Ca6 Ir1 Sr2 in Fm-3m, #225, Cu_Ir center, 1-in-4 replacement by optB88-vdW => density of states N(E) averaged over approximately EF ± 0.4 eV 0.944 states/eV per atom